DFT results

monoclinic hafnia, calcium–copper complex (Ca(Hf)–Cuᵢ), charge +2, spin 1/2, about C1 symmetry, nucleus: Cu with 4 O at 1.80 to 1.83 Å, 1 Ca at 2.56 Å and 1 Hf at 2.60 Å, part of the defect, 3.86 Å from the atom with the most spin; HSE06 (remark: transition-metal guests' couplings missed their lab check); ⁶³Cu principal hyperfine coupling constant (smallest in magnitude): -1.69 MHz; ⁶³Cu principal hyperfine coupling constant (intermediate in magnitude): -2.38 MHz; largest-magnitude principal ⁶³Cu HFCC: -2.73 MHz; core-electron part A_1c of the ⁶³Cu contact hyperfine coupling: 0.39 MHz
wurtzite zinc oxide (space group P6₃mc, hexagonal), aluminum–copper complex (Al(Zn)–Cu(Zn)), charge +1, spin 1/2, about Cs symmetry, nucleus: Cu with 4 O at 1.92 to 2.18 Å, part of the defect and with the most spin; HSE06 (remark: transition-metal guests' couplings missed their lab check; much of the isotropic part may be the PAW potential's error; the orbital term is left out, and may be large); ⁶³Cu principal hyperfine coupling constant (smallest in magnitude): 38.3 MHz; ⁶³Cu principal hyperfine coupling constant (intermediate in magnitude): 50.5 MHz; largest-magnitude principal ⁶³Cu HFCC: -820 MHz; core-electron part A_1c of the ⁶³Cu contact hyperfine coupling: -242 MHz